Computed values

[r2SCAN meta-GGA] Y2C3N6 [P-1, #2], substitutional Cr impurity at the Y site, site fraction 1/6: substitution energy E_sub = 5.48 eV
[mBEEF] Ni2AgAl3 intermetallic [P4/mmm, #123]: average DOS within approximately ±0.2 eV of the Fermi level = 0.299 states/eV per atom
[HSEsol] CrAgO3F [C2/m, #12], two-dimensional crystal, 2L: computed minimum vertical band gap = 3.296 eV
[DFT-LDA] bcc Au, substitutional As atom, site fraction 1/32: average DOS within approximately ±0.4 eV of the Fermi level = 0.305 states/eV per atom
[PBEsol+SOC] Ru3CoAl4 intermetallic [I4/mmm, #139], (100) slab, film thickness 6.2 Å: vacuum work function = 4.86 eV
[MS-B86bl] D022 Pd3Nb [I4/mmm, #139], substitutional Ge impurity at the Pd site (site 1 of 2), Ge doping level: 3.7%: average DOS within approximately ±0.4 eV of the Fermi level = 0.477 states/eV per atom
[DFT (PBEsol)] Sc3Pt2Zn9 intermetallic [C2/m, #12], neutral Sc vacancy (next to 4 Pt and 12 Zn), calculated in a cell of 28 atoms: average DOS within approximately ±0.4 eV of the Fermi level = 0.492 states/eV per atom
[AM05] ordered KLiS0.5Se0.5 [P4mm, #99], neutral Li vacancy, calculated in a cell of 24 atoms: net spin magnetization integrated over the cell = 0.980 Bohr magnetons, largest on-site spin moment = 0.242 Bohr magnetons
[HSE06 hybrid DFT] CuScOS [P4/nmm, #129], (100) slab, film thickness 7.2 Å (remark: doubtful: the cells may differ in a second way, such as a distortion that only some of them made, so their differences needn't come from the stated change): computed minimum vertical band gap = 2.620 eV
[r2SCAN+D3(BJ)] Na2ZrCl6 (sodium zirconium chloride) [R-3, #148], two-dimensional crystal, 2L: average nearest-neighbor distance ⟨d_NN⟩ = 2.546 Å, thickness excluding van der Waals radii = 8.594 Å, average layer-to-layer distance = 5.755 Å
[r2SCAN meta-GGA] YPt2Al intermetallic [R-3m, #166]: unit-cell edge length a = 4.328 Å, c = 14.10 Å
[r2SCAN+D3(BJ)] TiCl3 (titanium chloride) [C2/c, #15], two-dimensional crystal, 2L: largest on-site spin moment = 0.861 Bohr magnetons
[WC] Y4BSe2S [Cmmm, #65] (remark: doubtful: it includes the strain energy of another functional's geometry): mixing energy relative to Y4BSe3 and Y4BS3 in the Cmmm structure = 45.55 meV/atom
[DFT (PBEsol)] PdAuIn4 intermetallic [P4/mmm, #123], neutral Au-on-Pd antisite, relative to the pure elements, supercell of 24 atoms: ΔE_f = 0.55 eV
[r2SCAN meta-GGA] RhPtNiAl3 intermetallic [P4mm, #99], neutral Rh vacancy, calculated in a cell of 24 atoms: mean outward relaxation of the nearest neighbours around the defect = -0.059 Å, maximum change in position of a host atom = 0.061 Å
[HISS] EuRhAl4Si2 (europium rhodium aluminum silicide) [P4/mmm, #123], substitutional Ir impurity at the Rh site, site fraction 1/4: average DOS within approximately ±0.4 eV of the Fermi level = 0.186 states/eV per atom, spin polarization near the Fermi level = 4.65 %, net spin magnetization integrated over the cell = 27.74 Bohr magnetons, largest on-site spin moment = 6.942 Bohr magnetons